formula & symmetry & theory & volume per atom [Å³ per atom] \\
\hline
Zn$_2$PbSrO$_2$S$_2$ & No. 156 & DFT-LDA & 18 \\
Zn$_2$PdMg$_4$ & No. 166 & DFT (PBEsol) & 18 \\
Pt$_5$Yb & No. 191 & DFT (PBEsol) & 18 \\
InAlGe$_2$O$_7$ & No. 74 & MACE-MPA-0 (machine-learned potential) & 10 \\
Nb4N3 & Fmmm & DFT (PBEsol) & 12 \\
CuGe$_2$P$_3$ & No. 9 & DFT (PBEsol) & 19 \\
AlInSi2S6 & P312 & PET-OMAD-S+D3(BJ) (machine-learned potential) & 19 \\
Al$_8$AuAgNi$_2$Sr$_4$ & No. 8 & r2SCAN meta-GGA & 22 \\